Relaxed structures from a DFT study of the reaction MoF6* → MoF5* + F* on Mo(110) precovered with 3.6 CH3 per nm²

They can include metastable forms and reference structures, such as a clean host or a free molecule. Learned potentials proposed many of the starting structures, and made any amorphous part.

A slab (C4H12Mo64), relaxed in rev-vdW-DF2 with the first 32 atoms held:
80
Lattice="10.9074 0 0 -3.6358 10.2836 0 0 0 25" pbc="T T F"
Mo 0 0 6
Mo 2.727 0 6
Mo 5.454 0 6
Mo 8.181 0 6
Mo -0.909 2.571 6
Mo 1.818 2.571 6
Mo 4.545 2.571 6
Mo 7.272 2.571 6
Mo -1.818 5.142 6
Mo 0.909 5.142 6
Mo 3.636 5.142 6
Mo 6.363 5.142 6
Mo -2.727 7.713 6
Mo 0 7.713 6
Mo 2.727 7.713 6
Mo 5.454 7.713 6
Mo 0.909 1.285 8.226
Mo 3.636 1.285 8.226
Mo 6.363 1.285 8.226
Mo 9.089 1.285 8.226
Mo 0 3.856 8.226
Mo 2.727 3.856 8.226
Mo 5.454 3.856 8.226
Mo 8.181 3.856 8.226
Mo -0.909 6.427 8.226
Mo 1.818 6.427 8.226
Mo 4.545 6.427 8.226
Mo 7.272 6.427 8.226
Mo -1.818 8.998 8.226
Mo 0.909 8.998 8.226
Mo 3.636 8.998 8.226
Mo 6.363 8.998 8.226
Mo -1.799 5.143 10.436
Mo 1.832 10.272 10.442
Mo 10.9 0.009 10.464
Mo 1.811 2.56 10.458
Mo 4.545 2.561 10.471
Mo 7.274 2.566 10.465
Mo 9.995 2.578 10.466
Mo 0.908 5.145 10.467
Mo 3.634 5.141 10.46
Mo 6.368 5.147 10.468
Mo -2.72 7.712 10.473
Mo 0.001 7.714 10.466
Mo 2.732 7.713 10.479
Mo 5.464 7.721 10.452
Mo -0.898 10.276 10.471
Mo 4.524 10.275 10.451
Mo 0.961 1.273 12.636
Mo 3.626 1.321 12.592
Mo 6.427 1.296 12.639
Mo 9.163 1.272 12.622
Mo 5.478 3.837 12.624
Mo -0.075 3.855 12.628
Mo 2.785 3.851 12.627
Mo 8.123 3.877 12.626
Mo -0.867 6.415 12.641
Mo 1.834 6.403 12.619
Mo 4.554 6.389 12.633
Mo 7.24 6.434 12.597
Mo 0.922 8.95 12.637
Mo -1.858 9.018 12.627
Mo 3.608 9.033 12.609
Mo 6.367 8.979 12.598
C -0.258 2.135 14.361
C 6.648 3.007 14.381
C 3.016 5.564 14.359
C -0.639 8.16 14.352
H 9.675 1.714 14.744
H 6.639 1.93 14.73
H -0.237 3.198 14.741
H 7.648 3.411 14.724
H 2.992 4.49 14.718
H 4.008 5.958 14.733
H -0.686 7.102 14.743
H 0.347 8.558 14.734
H 0.528 1.602 14.947
H -1.413 8.711 14.938
H 5.908 3.517 15.035
H 2.253 6.088 14.979
